RPBE//r2SCAN+rVV10 predicts that the removal of one surface atom as SiCl2(g) on initially bare Si(111), with adatoms and rest atoms (2×2), after adsorbing 3.9 HCl per nm² (1.53 nm² cell) (remark: not checked against measurements; a rebuilt layer, which a real surface needn't reach; an upper bound) has a removal energy at the easiest site found, with any ligands taken from the surface of 3.77 eV.

rev-vdW-DF2//r2SCAN+rVV10 gives the removal of one surface atom as Nb(g) on initially bare Nb(110), after adsorbing 3.3 F per nm² (0.92 nm² cell) (remark: not checked against measurements; an upper bound) a removal energy at the easiest site found, with any ligands taken from the surface of 8.60 eV.